| Crystal | Symmetry | Theory | Remark | Mean electron mass [electron masses] |
|---|---|---|---|---|
| orthorhombic As2Ge | No. 55 | HSE06+D3(BJ) | - | 0.17 |
| Pb5S2SeTe2 | C2/m | GAM | doubtful | 0.16 |
| monoclinic Al2Cu2S3Te | No. 5 | GGA-PBEsol | - | 0.22 |
| Sc3AlTe6 | R-3 | SCAN+rVV10 | - | 0.53 |
| orthorhombic BaNOY | No. 29 | GGA-PBEsol | - | 0.38 |
| tetragonal FePdSb2Ti2 | No. 122 | BEEF-vdW | - | 1.57 |
| cubic O4SrY2 | No. 227 | OFR2 | - | 0.45 |
| monoclinic O6TaVZn | No. 8 | r²SCAN | doubtful | 2.91 |